| Formula | Space group | Theory | Remark | Electron band mass [mₑ] |
|---|---|---|---|---|
| AsOF | P21 | PBEsol+D3(BJ) | - | 1.11 |
| orthorhombic Hg1 S2 Se2 Zn3 | Pmm2 | HLE17 | - | 0.17 |
| trigonal Ag3 C6 Cd1 K1 N6 | P312 | r2SCAN | doubtful: it relaxed to a cell whose proportions differ from the given one's by over 8% | 0.57 |
| YSc2Al3N6 | Cm | LDA | - | 0.33 |